formula	space group	case	theory	remark	isotropic ²⁹Si hyperfine coupling a [MHz]	axial ²⁹Si hyperfine coupling b (A∥ = a + 2b) [MHz]
diamond cubic Si	Fd-3m	Ga on Si's site next to Ga on Si's site, charge -1, spin 1/2, about D3d symmetry, nucleus: Si with 4 Si at 2.35 to 2.36 Å, 7.61 Å from the atom with the most spin, mean of 6 alike	PBEsol on HSE06 geometries	the isotropic part lacks core polarization	-2.56	-1.15